Computed values

## single gas-phase pair of neutral Cs and La atoms, lowest state found, classical two-body scattering using the repulsive portion of V(R), COM collision energy
scalar-relativistic r²SCAN results
remark: not checked against measurements
momentum-transfer cross section (at 100 eV): 6.85 Å²
momentum-transfer cross section (at 300 eV): 4.12 Å²
momentum-transfer cross section (at 1000 eV): 2.18 Å²
momentum-transfer cross section (at 3000 eV): 1.15 Å²

## single gas-phase pair of neutral Ca and Hf atoms, lowest state found, classical two-body scattering using the repulsive portion of V(R), COM collision energy
scalar-relativistic ωB97M-V results
remark: not checked against measurements
momentum-transfer cross section (at 100 eV): 4.29 Å²
momentum-transfer cross section (at 300 eV): 2.63 Å²
momentum-transfer cross section (at 1000 eV): 1.43 Å²
momentum-transfer cross section (at 3000 eV): 0.746 Å²